Simulation summary

PBEsol + Boltzmann transport predicts that single Ru adsorbate per surface cell on the (110) surface of CsCl-type NiAl (cell cross-section parallel to the surface: 93 Å²) (remark: the same calculation in r2SCAN missed its lab check on pure metals; a lower electronic state was found but not used) has a diffuseness 1 - p of electron scattering (share of drift momentum lost, 0 if specular) of 0.651, an added resistivity times thickness per surface of a thick film (averaged over current directions) of 8.96 μΩ cm nm, an added resistivity times thickness per surface of a thick film (current along [001]) of 5.82 μΩ cm nm, an added resistivity times thickness per surface of a thick film (current along [1-10]) of 12.13 μΩ cm nm, a diffuse-scattering cross-section per defect of 42.6 Å² and a rise in resistivity times thickness over the clean surface's, scaled to one defect per nm² of 5.86 μΩ cm nm. r2SCAN-D4//ωB97X-D3(BJ) predicts that the gas-phase dissociative electron attachment e⁻ + HfCl3(OMe) → HfCl2(OMe)⁻ + Cl (remark: not checked against measurements) has a thermochemical threshold energy at 0 K of 4.54 eV. scalar-relativistic r2SCAN predicts that an isolated pair of neutral P and Zn atoms (lowest electronic state found, classical scattering by the repulsive part of the potential, by centre-of-mass energy) (remark: not checked against measurements) has a momentum-transfer cross section (at 100 eV) of 3.02 Å², a momentum-transfer cross section (at 300 eV) of 1.79 Å², a momentum-transfer cross section (at 1000 eV) of 0.931 Å² and a momentum-transfer cross section (at 3000 eV) of 0.435 Å². transition-state theory on optB88-vdW//r2SCAN+rVV10 predicts that isopropoxodimethylaluminium adsorbed on a full inhibitor layer of aniline (bound by aniline → C6H6N* + ½ H2; 2.0 per nm²), less one molecule per cell, on clean W(110) (1.48 nm² surface unit cell) (remark: not checked against measurements; with estimated vibrations) has a Arrhenius activation energy of molecular desorption (250 °C) of 2.36 eV, a log10 of the rate constant of molecular desorption in s⁻¹ (150 °C) of -8.3, a log10 of the rate constant of molecular desorption in s⁻¹ (250 °C) of -2.9 and a log10 of the rate constant of molecular desorption in s⁻¹ (350 °C) of 0.8. optB88-vdW//rev-vdW-DF2 gives an adlayer of C6H6 on Al-terminated γ-TiAl(110) (1.83 nm² cell) (remark: not checked against measurements; at best metastable in rev-vdW-DF2; a forced packing, past saturation; the program warned about an electronic state) a mean adsorption energy per adsorbate (negative if bound) (4.4 per nm²) of 1.31 eV. r2SCAN+rVV10 predicts that titanium-doped tetragonal-phase Hf$_{0.5}$Zr$_{0.5}$O$_2$ (P42/nmc), doping level 18.8% of cation sites (relaxed lattice parameters and positions (zero stress), one Hf$_{13}$Zr$_{13}$Ti$_6$O$_{64}$ SQS, no configurational averaging) (remark: not checked against measurements; the tetragonal cell is distorted, and is tetragonal only on average; the cell is held, and may deform if free) has a mean optical permittivity of 5.13. HSE06 on r2SCAN geometries gives a Zn atom (bonded to 4 O; 3.30 Å from the defect) at interstitial H (charge -1; as a hydroxyl; nearest metals Zn at 2.2 Å, Zn at 2.3 Å, Zn at 2.4 Å, Zn at 2.6 Å and In at 2.8 Å) in amorphous In-Zn-O with In:Zn = 1:3 (remark: such values missed their lab check; a learned potential made the glass; it may ionize in a larger cell; metals trap two of the electrons, and in HSE06 such forms are almost never as stable as charge +1) a quadrupole coupling C_Q of ⁶⁷Zn of -25.7 MHz. r2SCAN on r2SCAN+rVV10 geometries gives the reaction Si-CH3 + HCl → Si-Cl + CH4 of one molecule with one Si-CH3 bond in porous OSG low-k dielectric (SiCOH) with Si:CH3 = 3:2 (represented by Si$_{27}$C$_{18}$O$_{45}$H$_{54}$) (avg. over 3 typical bond sites) (remark: barely checked against measurements; the glass is a bond-switching model; probably about 0.2 eV too low, to judge by coupled cluster on molecules) a transition-state energy (relative to the free gas and the empty glass) of 1.83 eV and an activation barrier (from the molecule's lowest state beside the bond) of 2.03 eV. r2SCAN+rVV10 predicts that a C atom (in C2H6N; bonded to 3 H and N; C-N 1.43 Å) of reacted Zr(NMe2)4 (split into C6H18N3Zr (on O and Zr) and C2H6N (on Zr)) on bare monoclinic ZrO2(-111) (coverage 0.75 per nm²) (remark: other products may be lower) has a shortest bond length C-H of 1.09 Å, a longest bond length C-H of 1.12 Å and a height above the adsorbate-free surface's top heavy atom of 1.6 Å. ωB97M-V//ωB97X-D3(BJ) predicts that the gas-phase dissociative electron attachment e⁻ + WF5(NHMe) → WF4(NHMe)⁻ + F (remark: not checked against measurements) has a thermochemical threshold energy at 0 K of 2.79 eV. ωB97M-V//ωB97X-D3(BJ) gives the gas-phase dissociative ionization e⁻ + Al(O)Me → AlMe⁺ + O + 2 e⁻ (remark: not checked against measurements) a thermochemical threshold energy at 0 K of 12.87 eV. r2SCAN+rVV10 gives a free-standing (11-20) film of 8 cation layers cut from hexagonal (P-3m1) La2O3 (hkl relative to a 3.9 Å × 3.9 Å × 6.1 Å cell, unpassivated) (remark: not checked against measurements) a spacing between cation layers 1 and 2 (counted from the surface, mean of both faces) of 1.859 Å, a spacing between cation layers 2 and 3 (counted from the surface, mean of both faces) of 2.016 Å, a spacing between cation layers 3 and 4 (counted from the surface, mean of both faces) of 1.952 Å and a spacing between cation layers 4 and 5 (counted from the surface, mean of both faces) of 1.975 Å. ωB97M-V//r2SCAN+rVV10 gives HCOOH adsorbed on Si0.5Ge0.5(100)-(2×1), with one Cl on each dimer atom (coverage 0.82 per nm², intact) (remark: not checked against measurements; one random arrangement of the alloy) an adsorption energy (negative if bound) of -0.52 eV. harmonic transition-state theory on RPBE//rev-vdW-DF2 predicts that SiH$_3$Br* → SiH$_2$Br* + H* on the Si-terminated TaSi$_2$(10$\bar{1}$2) surface (remark: it probably has a faster way to split; the reactant is unbound in this method, so this means little) has a log10 of the forward rate constant in s⁻¹ (200 °C) of 3.3, a log10 of the forward rate constant in s⁻¹ (300 °C) of 4.7 and a log10 of the forward rate constant in s⁻¹ (400 °C) of 5.8. RPBE on r2SCAN geometries gives shear displacement by [010] across the (001) plane in tetragonal niobium phosphide (I4$_1$md, #109) (interplanar spacing 1.91 Å at the slip plane) (remark: not checked against measurements) a unstable stacking fault energy (relaxed only along the normal) of 2039 mJ/m². r2SCAN gives planar-constrained hexagonal h-AlN with 25% of the cations replaced by Mg and 25% by Hf (relaxed lattice parameters and positions (zero stress), one Al$_{24}$Mg$_{12}$Hf$_{12}$N$_{48}$ SQS, no configurational averaging) (remark: not checked against measurements) an energy relative to the wurtzite phase of 39.1 meV per formula unit.